Computed values

1. a-Al2O3 (7.2 OH/nm²), reaction MoOF4 → MoOF3* + F* at a full inhibitor layer of (dimethylamino)trimethylsilane (bound by SiMe3(NMe2) + H* → SiC3H9* + C2H7N; 2.7 per nm²), less one molecule per cell,, at a gas pressure of 10 Pa, in a 1.11 nm² simulation cell: transition-state theory on optB88-vdW//r2SCAN+rVV10 (remark: not checked against measurements; no saddle was found; one patch of a glass that a learned potential made; the product can fall back, so it assumes a further step that takes 1 s; the products lie above the transition state; the slab has a lower form; with estimated vibrations) log10 of the site-normalized net reaction rate in s⁻¹ at 250 °C, with competing channels neglected -6.0, log10 of the site-normalized net reaction rate in s⁻¹ at 400 °C, with competing channels neglected -7.3, log10 of the site-normalized net reaction rate in s⁻¹ at 550 °C, with competing channels neglected -8.5
2. amorphous Si3N4 film surface with NH2 and NH site densities of 4.3 and 4.3 nm⁻², respectively, reaction EtOH → OEt* + H* (by O-H scission, opening one of the surface's Si-N bonds; EtOH = ethanol), at a gas pressure of 10 Pa, in a 1.16 nm² simulation cell: transition-state theory on HSE06-D3(BJ)//r2SCAN+rVV10 (remark: r2SCAN+rVV10 missed its lab check on sticking probabilities; its edge-sharing tetrahedra may be unusually reactive; one patch of a glass that a learned potential made; the product can fall back, so it assumes a further step that takes 1 s; the slab has a lower form) log10 of the site-normalized net reaction rate in s⁻¹ at 150 °C, with competing channels neglected -6.8, log10 of the site-normalized net reaction rate in s⁻¹ at 250 °C, with competing channels neglected -5.6, log10 of the site-normalized net reaction rate in s⁻¹ at 350 °C, with competing channels neglected -5.9, log10 of the site-normalized net reaction rate in s⁻¹ at 450 °C, with competing channels neglected -6.8
3. a-HfO2 (6.7 OH/nm²), reaction O-H* + Hf(NMe2)4 → O-Hf(NMe2)3* + HNMe2 (Hf(NMe2)4 = tetrakis(dimethylamido)hafnium) at a full inhibitor layer of iodoethane (bound by EtI → C2H5* + I*; 1.7 per nm²), less one molecule per cell,, at a gas pressure of 10 Pa, in a 1.19 nm² simulation cell: transition-state theory on HSE06-D3(BJ)//r2SCAN+rVV10 (remark: not checked against measurements; one patch of a glass that a learned potential made; other bonds change too; with estimated vibrations) log10 of the site-normalized net reaction rate in s⁻¹ at 150 °C, with competing channels neglected 4.1, log10 of the site-normalized net reaction rate in s⁻¹ at 250 °C, with competing channels neglected 4.1, log10 of the site-normalized net reaction rate in s⁻¹ at 350 °C, with competing channels neglected 3.7
4. bare W(110), reaction HfCp(OMe)3 → Hf(OMe)3* + C5H5* (HfCp(OMe)3 = (cyclopentadienyl)trimethoxohafnium), 1.13 nm² cell, gas at 10 Pa: transition-state theory on r2SCAN+rVV10 (remark: this method missed its lab check on sticking probabilities; the product can fall back, so it assumes a further step that takes 1 s; with estimated vibrations) log10 of the site-normalized net reaction rate in s⁻¹ at 150 °C, with competing channels neglected -3.3, log10 of the site-normalized net reaction rate in s⁻¹ at 250 °C, with competing channels neglected -0.1, log10 of the site-normalized net reaction rate in s⁻¹ at 350 °C, with competing channels neglected 1.9, log10 of the site-normalized net reaction rate in s⁻¹ at 450 °C, with competing channels neglected 2.6
5. a-SiO2 (4.1 OH/nm²), reaction C4H12NSi* + NH3 → C4H14N2Si + H* at a full inhibitor layer of bis(dimethylamino)dimethylsilane (bound by SiMe2(NMe2)2 + H* → SiC4H12N* + C2H7N; 2.1 per nm²), at a gas pressure of 10 Pa, in a 1.45 nm² simulation cell: transition-state theory on r2SCAN+rVV10 (remark: this method missed its lab check on layers' densities and losses; one patch of a glass that a learned potential made; the loss may only thin the layer; the slab has a lower form) log10 of the site-normalized net reaction rate in s⁻¹ at 150 °C, with competing channels neglected -10.3, log10 of the site-normalized net reaction rate in s⁻¹ at 250 °C, with competing channels neglected -8.3, log10 of the site-normalized net reaction rate in s⁻¹ at 350 °C, with competing channels neglected -7.0, log10 of the site-normalized net reaction rate in s⁻¹ at 450 °C, with competing channels neglected -6.0
6. clean (0001) surface of ruthenium, reaction Hf(NMe2)4 → C8H23HfN4* + H* (by C-H scission; Hf(NMe2)4 = tetrakis(dimethylamido)hafnium) at a full inhibitor layer of 3-hexyne (bound by hexyne → C6H9* + ½ H2; 3.2 per nm²), at a gas pressure of 10 Pa, in a 1.57 nm² simulation cell: transition-state theory on optB88-vdW//r2SCAN+rVV10 (remark: not checked against measurements; a product has no bond to the surface, and might desorb; assumes that the H is carried off; with estimated vibrations) log10 of the site-normalized net reaction rate in s⁻¹ at 150 °C, with competing channels neglected -16.8, log10 of the site-normalized net reaction rate in s⁻¹ at 250 °C, with competing channels neglected -14.8, log10 of the site-normalized net reaction rate in s⁻¹ at 350 °C, with competing channels neglected -13.5
7. bare TiN(100) surface, reaction HexSH → SH* + C6H13* (HexSH = hexanethiol), at a gas pressure of 10 Pa, in a 1.16 nm² simulation cell: transition-state theory on optB88-vdW//r2SCAN+rVV10 (remark: r2SCAN+rVV10 missed its lab check on sticking probabilities; crowded by its periodic images; the product can fall back, so it assumes a further step that takes 1 s; with estimated vibrations) log10 of the site-normalized net reaction rate in s⁻¹ at 150 °C, with competing channels neglected 1.4, log10 of the site-normalized net reaction rate in s⁻¹ at 250 °C, with competing channels neglected 1.3, log10 of the site-normalized net reaction rate in s⁻¹ at 350 °C, with competing channels neglected -0.3, log10 of the site-normalized net reaction rate in s⁻¹ at 450 °C, with competing channels neglected -2.3